Calculated properties

r²SCAN+SOC gives the (001) facet of palladium silver fluoride (PdAgF4) (P21/c, No. 14) (5.6 Å slab) (remark: doubtful: it includes the strain energy of another functional's geometry) a surface energy per unit area of 0.41 J/m2.